| Crystal | Method | Remark | Pair binding energy (positive if bound) for neutral pair from neutral constituents [eV] |
|---|---|---|---|
| phosphorus-for-sulfur substitution paired with a neighbouring sulfur vacancy within the same sulfur sublayer of free-standing 1L 2H-WS2 | HSE06 hybrid DFT | not checked against measurements | 0.13 |
| complex of two neighboring Cl_S defects, one in each S plane, in free-standing single-layer 2H-MoS2 | HSE06 hybrid DFT | not checked against measurements | 0.26 |